First-principles data

crystal  symmetry  functional  plasma frequency ωp [eV]  rms Fermi velocity ⟨v_F²⟩^(1/2) [×10⁵ m/s]  λ × ρ0 [×10⁻¹⁶ Ω m²]  minimum plasma frequency [eV]  highest plasma frequency ωp in any direction [eV]  ρλ product along the best axis [×10⁻¹⁶ Ω m²]
Mg4ZnTa3N8  R-3m, no. 166  r2SCAN  3.23  5.05  24.3  2.57  3.52  21.4
La2ScSn  P4/mmm  r2SCAN  2.88  2.66  17.2  2.31  3.13  14.6
Pd12Sn3Bi  P4/mmm  r2SCAN  2.57  4.34  34.4  2.25  2.72  30.6
ReGa5  Cmce  r2SCAN  2.34  4.17  42.3  1.45  2.94  30.4